AsAuK2S4 in P2_1/m, point defect S_Au^{×}, 32-atom supercell / MVS / cell spin magnetic moment: 1.007 μB / maximum local spin moment: 0.301 μB
BN in F-43m, Co substituting for B, 3.7% Co / r²SCAN+rVV10 / cell spin magnetic moment: 2 μB / maximum local spin moment: 1.483 μB
cobalt pyroborate (Co2B2O5) in P-1, point defect Fe_Co (site 2 of 2), substitution level 1/8 / r2SCAN meta-GGA / cell spin magnetic moment: 25 μB / maximum local spin moment: 3.559 μB
alpha-As2Te3 in C2/m, V substituting for Te (site 1 of 3), 5.56% V / BEEF-vdW / cell spin magnetic moment: 3.047 μB / maximum local spin moment: 2.300 μB
wolframite-type nickel molybdate, point defect Ta_Ni, substitution level 1/4 / TM (remark: not the ground state; doubtful) / cell spin magnetic moment: 3 μB / maximum local spin moment: 1.450 μB
Hg2MgTe4Zn in R3m, point defect Bi_Te (next to 3 Hg and 1 Zn), substitution level 1/16 / DFT-LDA (remark: doubtful: the moment doesn't fit the electron count, so bands are partly filled on this k-mesh) / cell spin magnetic moment: 0.561 μB / maximum local spin moment: 0.172 μB
In8As7Sb in P-4m2, Ti substituting for In (next to 3 As and 1 Sb), 1 in 16 / DFT-LDA / cell spin magnetic moment: 0.926 μB / maximum local spin moment: 0.932 μB
scheelite-type BaWO4 in I41/a, Rb substituting for Ba, 1 in 4 / DFT-LDA / cell spin magnetic moment: 0.987 μB / maximum local spin moment: 0.087 μB
calcium orthovanadate (Ca3V2O8) in C2/m, point defect Ir_Ca (site 1 of 2), substitution level 1/12 / r2SCAN meta-GGA / cell spin magnetic moment: 1 μB / maximum local spin moment: 0.627 μB
CrNaSe2 in P-3m1, point defect V_Na^{×}, 36-atom supercell / DFT (PBEsol) / cell spin magnetic moment: 26 μB / maximum local spin moment: 2.914 μB
MgSe4Zn3 in P-43m, point defect V_Mg^{×}, 32-atom supercell / r2SCAN meta-GGA (remark: doubtful: the moment doesn't fit the electron count, so bands are partly filled on this k-mesh) / cell spin magnetic moment: 0.889 μB / maximum local spin moment: 0.112 μB
KMgCuS2 in P2/c, neutral Cu-on-Mg antisite, 40-atom cell / DFT-LDA / cell spin magnetic moment: 0.994 μB / maximum local spin moment: 0.253 μB
HfO10Sc4Ti in Cm, point defect V_Sc^{×} (site 3 of 4), 48-atom supercell / r²SCAN+D3(BJ) / cell spin magnetic moment: 3 μB / maximum local spin moment: 0.749 μB
mercury oxide (HgO) in C2/c, point defect Ag_Hg, substitution level 1/18 / vdW-DF-C09 / cell spin magnetic moment: 1 μB / maximum local spin moment: 0.352 μB
HfTiO4 in Pnc2, neutral Hf vacancy, 24-atom cell / r²SCAN+SOC / cell spin magnetic moment: 3.999 μB / maximum local spin moment: 0.644 μB / maximum absolute local orbital moment: 0.003 μB
gamma-GaSe in R3m, Cr substituting for Ga (site 1 of 2), 1 in 14 / DFT-LDA / cell spin magnetic moment: 3 μB / maximum local spin moment: 2.777 μB
M-type lutetium tantalate, point defect Cd_Lu, substitution level 1/4 / r²SCAN+rVV10 / cell spin magnetic moment: 1 μB / maximum local spin moment: 0.108 μB
AlAs3Ga4P2 in P1, point defect V_Ga^{×} (site 3 of 4), 30-atom supercell / HSE06 hybrid DFT (remark: doubtful) / cell spin magnetic moment: 1 μB
Cd2Hg2ZnS5 in I-4m2, As substituting for S (next to 2 Hg and 2 Zn), 20% As / TASK (remark: doubtful) / cell spin magnetic moment: 0.333 μB / maximum local spin moment: 0.144 μB
Na2O4Pd3 in Immm, point defect Fe_Pd (site 2 of 2), substitution level 1/12 / r2SCAN meta-GGA / cell spin magnetic moment: 4 μB / maximum local spin moment: 3.508 μB
Ba5SSe4 in Immm, P substituting for Se (site 2 of 2), 1 in 20 / DFT (PBEsol) / cell spin magnetic moment: 1 μB / maximum local spin moment: 0.626 μB
hexagonal lithium peroxide in P6_3/mmc, point defect Ta_Li (site 2 of 2), substitution level 1/16 / DFT (PBEsol) (remark: doubtful: the moment doesn't fit the electron count, so bands are partly filled on this k-mesh) / cell spin magnetic moment: 1.069 μB / maximum local spin moment: 0.331 μB
C-type yttrium(III) oxide, point defect Pd_Y (site 1 of 2), substitution level 1/16 / DFT (PBEsol) / cell spin magnetic moment: 1 μB / maximum local spin moment: 0.505 μB
RbSe in P31m, Bi substituting for Se (site 2 of 2), 1 in 18 / mTASK / cell spin magnetic moment: 1.003 μB / maximum local spin moment: 0.344 μB
MnSb2Yb in P4/nmm, point defect V_Mn^{×}, 32-atom supercell / LDA+U (remark: doubtful; 4f moments left out) / cell spin magnetic moment: 3.343 μB / maximum local spin moment: 4.196 μB
Ba2LaO6Ta in C2/m, point defect Sc_Ta, substitution level 1/4 / r2SCAN meta-GGA / cell spin magnetic moment: 2 μB / maximum local spin moment: 0.291 μB
post-perovskite sodium nickel fluoride, point defect V_F^{×} (site 1 of 2), 30-atom supercell / mBJ (remark: not the ground state) / cell spin magnetic moment: 11 μB / maximum local spin moment: 1.865 μB
magnesium metavanadate (MgV2O6) in C2/m, point defect Zn_V, substitution level 1/6 / DFT (PBEsol) (remark: doubtful: the run may have ended in a false, metastable or unconverged electronic or spin state) / cell spin magnetic moment: 3 μB / maximum local spin moment: 1.206 μB
1T-VS2 in P-3m1, Te substituting for V, 25% Te / HSE06+D3(BJ) / cell spin magnetic moment: 3 μB / maximum local spin moment: 1.453 μB
Cd5HgTe6 in P1, point defect Mn_Cd (site 4 of 5), substitution level 1/10 / DFT (PBEsol) / cell spin magnetic moment: 5 μB / maximum local spin moment: 4.279 μB
AlCsSe2 in Ama2, point defect Pb_Al, substitution level 1/8 / DFT-LDA / cell spin magnetic moment: 1 μB / maximum local spin moment: 0.316 μB
Ga4GeSiO10 in P-1, neutral Ga vacancy (site 1 of 2), 32-atom cell / HSE06 hybrid DFT / cell spin magnetic moment: 3 μB / maximum local spin moment: 0.718 μB